DFT results

Crystal  Symmetry  System  Method  Remark  Result
hexagonal UIr3B2  #191  +0.5% uniaxial strain along [0001]  OFR2  -  electronic density of states near the Fermi level (within about 0.2 eV) 0.734 states/eV per atom; spin polarisation of the electronic states near the Fermi level 65.21 %; highest spin moment of any atom 2.005 μ_B
tetragonal Ba2Ga3Al4Ge  #115  +1.5% biaxial strain in the (001) plane  r²SCAN+SOC  -  electronic density of states near the Fermi level (within about 0.2 eV) 0.216 states/eV per atom; elastic strain energy 3.427 meV atom⁻¹; direction-averaged in-plane stress σ_ip (positive for tension) 1.548 GPa
tetragonal VMnAl2  #123  -1.5% biaxial strain in the (001) plane  HSE06  -  net magnetic moment μ 0.85 Bohr magnetons per atom
tetragonal CuFe2CoNi  #99  -  r2SCAN  doubtful: it includes the strain energy of another functional's geometry  ΔH_f 0.01 eV/atom